| Compound | Symmetry | Case | Theory | Remark | Surface energy γ [J/m^2] |
|---|---|---|---|---|---|
| (010) orthorhombic Cs3LuAs2 surface | Pccm, #49 | - | r2SCAN+rVV10 | may be polar | 0.40 |
| (001) tetragonal ScIrBi surface | I4mm, #107 | - | r2SCAN+rVV10 | - | 0.22 |
| (0001) hexagonal CaAlSi surface | P63/mmc, #194 | - | r²SCAN | - | 0.90 |
| (0001) trigonal CdSb2O6 surface | P-31m, #162 | another termination | r2SCAN+rVV10 | may be polar | 1.91 |
| KNdBe4P4 | P-3m1 | (01-11) surface | r²SCAN | - | 0.63 |
| (011) orthorhombic LaAu2 surface | Imma, #74 | - | r2SCAN+rVV10 | - | 1.05 |
| (210) orthorhombic hafnium diarsenide surface | Pnma, #62 | - | r²SCAN | - | 0.97 |
| (110) monoclinic strontium metavanadate surface | C2/m, #12 | - | r2SCAN+rVV10 | perhaps lowered by a distortion | 0.55 |
| (001) monoclinic BiICl2 surface | C2/m, #12 | - | optB86b-vdW | - | 0.11 |
| SrAu2Si2 | I4/mmm | (112) surface | PBE | - | 0.75 |
| (100) orthorhombic YScS3 surface | Pnma, #62 | - | r2SCAN+rVV10 | - | 1.00 |
| (103) tetragonal BaMg2Si2 surface | I4/mmm, #139 | - | PBE | - | 0.60 |